| compound | symmetry | case | experiment | method | remark | result |
|---|---|---|---|---|---|---|
| Zr₃Si₂ | #127 | - | - | r²SCAN | - | bulk modulus B0 137 GPa |
| Bi3ScS6 | P21/m | - | - | r²SCAN+rVV10 | - | G-modulus 25 GPa; Young's modulus E 64 GPa |
| Ta₄Mo₃ | #12 | - | - | r²SCAN | - | average volume per atom 17 Å³/atom |
| Ca3N2 | Ia-3 | temperature: 300, grain: 20 | - | Boltzmann equation in PET-MAD, on a structure that the potential relaxed and DFT didn't | - | relative coherence contribution to the lattice thermal conductivity at 300 K (BTE, machine-learned potential) 15.14 %; proportion of heat-carrying phonon scattering due to 4-phonon interactions at 300 K (Peierls-Boltzmann equation, machine-learning force field) 2.8 %; phonon mean free path at which the normalized cumulative κL reaches 0.5 (BTE with an MLFF, T = 300 K) 43.4 nm; a-axis lattice thermal conductivity at 300 K (BTE, machine-learned potential) 5.45 W m-1 K-1; b-axis lattice thermal conductivity at 300 K (machine-learned interatomic potential, phonon BTE) 5.45 W m-1 K-1; lattice contribution to the c-axis thermal conductivity at 300 K from Boltzmann transport theory with a machine learning potential (MLP) 5.45 W m-1 K-1 |
| BaAgO2 | P4/mmm | (210) surface | - | r²SCAN | - | surface energy γ 0.9 J/m² |
| Ti₃Ga₂Al₃ | #47 | - | - | linear response in r²SCAN | - | electron-phonon coupling constant 0.22 |
| tetragonal lanthanum oxyfluoride | - | - | - | r²SCAN | - | highest principal lattice thermal conductivity (LTC) at 300 K from an r2SCAN phonon BTE calculation 8.40 W m-1 K-1 |
| Ti₄Ta₃Ni | #229 | - | - | r²SCAN | - | transport spin polarisation Pt (negative for minority spin) 0.00 %; minimum plasma frequency over all directions 5.21 eV; largest principal plasma frequency 5.21 eV; bulk resistivity times mean free path, ρ0λ 7.1 10⁻¹⁶ Ω m²; resistivity × electron MFP, best axis 7.1 10⁻¹⁶ Ω m²; product of bulk resistivity and mean free path along the least favourable axis 7.1 10⁻¹⁶ Ω m² |
| BaPd₂Zn₂ | #70 | - | - | r²SCAN | - | net magnetic moment μ 0.0 μB/atom |
| Bi₂OSe₂ | #12 | temperature: 600, bands: hse06, carriers: electrons, doping: 19 | - | phonons at Γ and the response to a field (r²SCAN+rVV10) | - | total (electronic + ionic) dielectric constant passed to AMSET 32.8; effective phonon energy for polar optical scattering 25 meV |
| Sr3In2Ge | Cmcm | - | - | r²SCAN | - | net magnetic moment μ 0.0 μB/atom |
| Bi₂WO₆ (bismuth tungstate) | #41 | - | - | BSE on r²SCAN | - | oxygen K-edge XANES linear dichroic signal 1.23 Mb; BSE depth of the lowest-energy O K-edge XAS peak below the CBM 0.4 eV |
| Ta₂Se | #129 | - | - | r²SCAN | - | rms electron velocity at the Fermi level 2.86 10⁵ m/s; Drude plasma frequency for E ∥ a 2.99 eV; plasma frequency along the b axis 2.99 eV; ωp,c 2.19 eV; average in-plane plasma frequency (r2SCAN) 2.99 eV |
| As₂Te₂Se | #166 | - | - | r²SCAN+rVV10 | - | crystallographic density Dx 6.01 g/cc; energy relative to the most stable decomposition products -1 meV per atom; cohesive energy (E_coh) 2.80 eV atom⁻¹ |
| Hf₅Si₃ | #193 | - | formation enthalpy = -133.5 kcal/mol, or -0.7236 eV/atom (298 K) | r²SCAN | - | formation enthalpy -0.8 eV atom⁻¹ |
| MgB4 | Pnma | - | - | HSE | - | largest eigenvalue of the κl tensor at 300 K (HSE06 + BTE) 17.83 W m-1 K-1; HSE06 gain in phonon thermal conductivity at 300 K on removing isotope scattering 8.88 % |
| Ca₃Ac₂Sn₄ | #14 | - | - | r²SCAN | - | bulk modulus B0 45 GPa |
| La₃AgSiS₇ | #173 | - | - | r²SCAN | - | formation enthalpy -1.9 eV atom⁻¹ |
| Bi6VO12 | R-3 | - | - | r²SCAN, with independent particles | - | extinction coefficient k of the film at 365 nm 0.62; real part of the film's complex refractive index at 365 nm 2.74 |
| DyAgTl2 | I4/mmm | - | - | r²SCAN | - | bulk modulus B0 65 GPa |
| chalcopyrite magnesium silicon arsenide | - | - | - | HSEsol | - | average volume per atom 23 Å³/atom |
| defect chalcopyrite zinc gallium telluride | - | - | - | DD-r²SCANH with spin-orbit coupling | - | excess of the smallest direct bandgap over the fundamental bandgap at the DD-r2SCANH level 0.21 eV |
| GaO (gallium monoxide) | #44 | - | - | Boltzmann equation in r²SCAN | - | fraction of the phonon thermal conductivity carried by interband tunneling at 300 K (r2SCAN BTE) 0.20 %; lattice thermal conductivity anisotropy ratio κ_max/κ_min at 300 K (BTE, r2SCAN) 1.89; lattice contribution to the thermal conductivity along the least conducting axis at 300 K, calculated by solving the BTE with the r²SCAN functional 22.82 W m-1 K-1; ⟨Γ/ω⟩ (phonon BTE, r2SCAN, 300 K) 0.77 %; directionally averaged lattice contribution to the thermal conductivity at 300 K (DFT, r2SCAN) 32.7 W m-1 K-1 |
| HoTaC₂ | #166 | - | - | r²SCAN | - | width of the hyperbolic energy window 0.00 eV; C* value in CIELAB colour space 4; CIE L* 74; CIELAB a* -1; color coordinate b* 4; minimum plasma frequency over polarization directions 3.32 eV |
| Sc₂Zr₃N₄ | #12 | (010)-oriented surface | - | r²SCAN | - | vacuum work function 2.6 eV |
| Bi₃Mo₂AsO₁₂ | #1 | - | - | r²SCAN | - | bulk modulus B0 48 GPa |
| ludwigite-type Ni₂AlO₂(BO₃) | - | (101)-oriented surface | - | r²SCAN+U | - | surface energy γ 1.5 J/m² |
| SrLa₂Se₄ | #122 | (100)-oriented surface | - | r²SCAN | may be polar | surface energy γ 0.8 J/m² |
| In₂Zr₅N₃ | #166 | (101̄1)-oriented surface | - | r²SCAN | - | surface energy γ 1.7 J/m² |
| YWB4 | Pbam | - | - | AMSET without the carriers' screening of phonons (r²SCAN's bands fitted to HSE06's, with spin-orbit coupling) | - | fraction of hole scattering due to polar phonons in the pure crystal at 900 K 85 %; p-type power factor anisotropy at 900 K (AMSET, best-axis peak over worst-axis value at the same doping) 22.5; doping-optimised p-type AMSET power factor along the most favourable axis at 900 K 175.2 μW/(cm K²); hole conductivity σp from AMSET (10¹⁹ holes/cm³, 900 K) 377 S/cm; hole drift mobility μ computed using AMSET at a carrier density of 10¹⁹ cm⁻³ and 900 K 68 cm2/V·s |
| Zn₄TeSe₂S | #121 | - | - | HSE | - | computed smallest valence-to-conduction band separation at the same k-point 2.33 eV; computed band gap in the presence of spin-orbit coupling 2.19 eV; crystallographic density Dx 5.09 g/cc; energy relative to the most stable decomposition products 22 meV per atom |
| ScNbO₄ (scandium niobate) | #63 | gap: own, wavelength: 2000, height: 400 | - | r²SCAN, with independent particles | - | largest principal refractive index at 2000 nm 2.40 |